Lu-doped polar orthorhombic Hf0.5Zr0.5O2 (Pca2₁) with Lu on 6.25% of cation sites and charge-compensating vacancies on 1.56% of O sites ((111) layer, 0% biaxial strain, one quasi-random Hf15Zr15Lu2O63 structure, lowest polarization-inversion path found with no constraint on the path, 32 formula units) was studied in DFT-PBEsol (remark: not checked against measurements; its saddle is one of uniform reversal), where its ferroelectric switching barrier equals 40.8 meV per formula unit.
A surface Mo atom (bonded to 10 Mo, and to C, O and S of the adsorbate; 0.1 Å above the adsorbate-free surface's top heavy atom) beside intact adsorbed COS on pristine Mo(110) (surface coverage 0.89 nm⁻²) was studied in r2SCAN on r2SCAN+rVV10 geometries (remark: partly dissociated, with a bond stretched by over 18%; at best metastable, as a reacted form is lower), where its ground-state Bader charge of Mo equals 0.40 e and its Bader charge of Mo with the core hole (hole charge included) equals -0.05 e.
Within HSE06 on r2SCAN geometries, a Ga atom (bonded to 4 O at 1.77 to 1.88 Å) in amorphous In-Ga oxide (In:Ga = 1:1) (defect-free, quenched sample 8) (remark: such values missed their lab check; a learned potential made the glass; the sign means little, as η is near 1) is found to have a C_Q(⁷¹Ga) of 18.1 MHz.
Within LDA on r2SCAN+rVV10 geometries, a shorted capacitor of wurtzite Al0.67Sc0.33N (0001) on Pt(111) and under Ti(0001) (8 cation planes thick, ordered alloy with zigzag chains of the rarer cation, fcc Pt and hcp Ti strained to fit the film, single domain, at the top electrode) (remark: the same calculation in r2SCAN+rVV10 missed its lab check; an electrode reconstructed; an interface reacted; includes any change in the interface's bonding) is found to have a ferroelectric modulation of the electron barrier height (polarisation away from minus towards the electrode) of 0.27 eV.
Within ωB97X-D3(BJ), the gas-phase protolysis IrF6 + H2O2 → Ir(OOH)F5 + HF is found to have a length of the reacting Ir–F bond in the first reactant of 1.83 angstrom, a MBO(Ir–F) for the reacting bond in the first reactant of 0.96, a q(Ir) (Hirshfeld, reactant 1) of 0.87 e, a H–O bond length (reacting bond, second reactant) of 0.97 angstrom and a H–O Mayer bond order in the second reactant (reacting bond) of 0.98.
Within DFT-r2SCAN, wurtzite BeO with Zn on 33.3% of the cation sites (stress-free, one quasi-random Be32Zn16O48 cell, uniform polarization reversal through the layered hexagonal structure) (remark: not checked against measurements) is found to have a ferroelectric switching barrier of 244.1 meV per formula unit and an energy of the switched state referenced to the as-built state, dopants staying on the same sites of 1.3 meV per formula unit.
HCl adsorbate on RuSi(110) in the CsCl structure, terminated by both Ru and Si, carrying 7.2 preadsorbed Cl per nm² (periodic surface cell of 0.97 square nanometres) was studied in rev-vdW-DF2 (remark: this method missed its lab check on clean surfaces; an adsorbed state may be short-lived; it binds differently on the clean surface), where its shift in adsorption energy vs. the clean surface (positive if weaker) equals -0.13 eV.
Within r2SCAN+rVV10 + transition-state theory with a kT/h prefactor, an O vacancy near the interface of SiO2 on the polar faces of 4H-SiC (model 4) (5.1 Å into the amorphous SiO2 from interface 1, the Si face, (0001), of 4H-SiC against SiO2, total charge 0, reaction: Si-Si + a free H atom → Si• + H-Si, or a bridge of H) (remark: one path at one site in one model; may include a change elsewhere in the stack; not checked against measurements) is found to have a log10(k_rev/s⁻¹) with zero-point energy correction at 125 °C of -14.3 and a log10(k_rev/s⁻¹) with zero-point energy correction at 400 °C of -3.0.